Computed values

a perovskite CaTiO3 supercell of 8 formula units with 1 Ca replaced by Bi and another 1 by Li (lowest in energy of the configurations tested, no applied stress, space group Pm) was studied in r²SCAN+rVV10 (remark: not checked against measurements), where its theoretical band gap equals 2.50 eV.

Within HSE06 on r²SCAN+rVV10 geometries, polar orthorhombic (Pca21) HfO2 with La on 6.25% of the cation sites and Nb on 6.25% of the cation sites ((001) film at -2% biaxial strain, one quasi-random Hf28La2Nb2O64 cell, lowest unconstrained path found for polarization reversal in 32 formula units) is found to have a theoretical band gap (at the transition state) of 4.53 eV.

a bilayer of GaSe-type Ga2SSe (S-Ga-Ga-Se from the bottom) on H-MoTe2 in AbA BccB stacking (sites lettered from the bottom, anions in capitals, strained to a common lattice) was studied in LDA (remark: not checked against measurements), where its theoretical band gap equals 1.08 eV.

Within HSE06 on r²SCAN+rVV10 geometries, Ce-substituted Pca2₁ HfO2, 12.5% of cation sites ((001) film, -2% biaxial strain, Hf28Ce4O64 SQS cell, homogeneous polarization switching with polar and spacer layers interchanged) is found to have a theoretical band gap (at the transition state) of 4.14 eV.

a monolayer of Ga2SeTe2 adopting the α-In2Se3 structure, layer sequence Te–Ga–Se–Ga–Te from top to bottom (relaxed from a polar seed structure with metal-anion tetrahedra below and octahedra above) was studied in r²SCAN+rVV10 (remark: not checked against measurements; the polar form has no barrier to reversal; another form is lower than the polar one), where its theoretical band gap equals 0.87 eV.

Within HSE06 on r²SCAN+rVV10 geometries, Mg/W co-substituted Pca2₁ HfO2 (Mg on 6.25% of cation sites, W on 6.25% of cation sites) (zero stress, one Hf28Mg2W2O64 special quasirandom structure (SQS)) (remark: not checked against measurements) is found to have a theoretical band gap (counting any defect levels) of 3.94 eV.

Within HSE06 on r²SCAN+rVV10 geometries, polar orthorhombic (Pca21) Hf0.5Zr0.5O2 with Ge on 3.12% of the cation sites and Ce on 3.12% of the cation sites (stress-free, one quasi-random Hf15Zr15GeCeO64 cell) (remark: not checked against measurements) is found to have a theoretical band gap (counting any defect levels) of 4.00 eV.

Within DD-PBE0 on r²SCAN+rVV10 geometries, a rutile-based superlattice of TiO2 and SnO2 layered parallel to the (101) plane (cation planes per layer: 1/3, stress: zero, SG Pc) (remark: not checked against measurements) is found to have a theoretical band gap of 3.68 eV.

Within HSE06 on r²SCAN+rVV10 geometries, AlN with dual cation substitution by Be (4.17%) and Ti (4.17%) in the layered-hexagonal (h-BN-type) phase, layers held planar (zero stress, one Al44Be2Ti2N48 special quasirandom structure (SQS)) (remark: this method missed its lab check) is found to have a theoretical band gap (counting any defect levels) of 3.08 eV.

Within HSE06 on r²SCAN+rVV10 geometries, a 4-layer stack of MoSi2N4 in AbBcBbA CaAbAaC AbBcBbA BcCaCcB stacking (sites lettered from the bottom, anions in capitals) (remark: not checked against measurements) is found to have a theoretical band gap of 2.10 eV.

Mg-substituted polar orthorhombic Hf0.75Zr0.25O2 with Mg on 6.25% of cation sites and 3.12% of the O sites vacant to compensate it (zero stress, single Hf23Zr7Mg2O62 SQS, lowest-energy unconstrained switching path found, 32 f.u. reversed) was studied in HSE06 on r²SCAN+rVV10 geometries, where its theoretical band gap (at the transition state) equals 5.78 eV.

(Ca, Ta) co-doped monoclinic Hf0.5Zr0.5O2 (P21/c) with 6.25% Ca and 12.5% Ta on the cation sites (zero stress, one Hf13Zr13Ta4Ca2O64 special quasirandom structure (SQS)) was studied in HSE06 (remark: not checked against measurements), where its theoretical band gap (counting any defect levels) equals 5.16 eV.

Y/H co-doped HfO2 (antipolar o-phase, Pbca, 6.25% Y on cation sites, 3.12% H on anion sites) (zero stress, one Hf30Y2O62H2 special quasirandom structure (SQS)) was studied in PBEsol (remark: not checked against measurements), where its theoretical band gap (counting any defect levels) equals 4.18 eV.

Within r²SCAN+rVV10, perovskite-phase PbTiO3 (Pm phase, (110) thin film with -2% in-plane biaxial strain) (remark: not checked against measurements) is found to have a theoretical band gap of 2.04 eV.

Within HSE06 on r²SCAN+rVV10 geometries, polar orthorhombic (Pca21) Hf0.25Zr0.75O2 with Ge on 3.12% of the cation sites (stress-free, one quasi-random Zr24Hf7GeO64 cell) (remark: not checked against measurements) is found to have a theoretical band gap (counting any defect levels) of 5.49 eV.

Ba-substituted polar orthorhombic Hf0.5Zr0.5O2 with Ba on 3.12% of cation sites and 1.56% of the O sites vacant to compensate it ((111) film, 0% biaxial strain, Zr16Hf15BaO63 SQS cell, homogeneous polarization switching with polar and spacer layers interchanged) was studied in HSE06 on r²SCAN+rVV10 geometries, where its theoretical band gap (at the transition state) equals 5.46 eV.